Computed values

VPd$_{3}$ in No. 194 by PBEsol+SOC -> electronic DOS in a window of about ±0.2 eV centered on the Fermi energy 0.841 states/eV per atom, largest atomic spin magnetic moment 0.986 Bohr magnetons, magnitude of the largest atomic orbital magnetic moment 0.005 Bohr magnetons
SrPtIn in No. 189, (10$\bar{1}$0)-oriented surface, 19.7 Å slab by DFT-PBEsol -> electronic DOS in a window of about ±0.2 eV centered on the Fermi energy 0.547 states/eV per atom
LaScC in No. 59 by DFT-HSE06 -> electronic DOS in a window of about ±0.2 eV centered on the Fermi energy 0.530 states/eV per atom
Y$_{2}$Ni$_{6}$B, (111)-oriented slab, slab thickness of about 9 Å, indexed in the ordered cell, Y atoms nearest the surface replaced with La by HSE12 -> electronic DOS in a window of about ±0.2 eV centered on the Fermi energy 0.381 states/eV per atom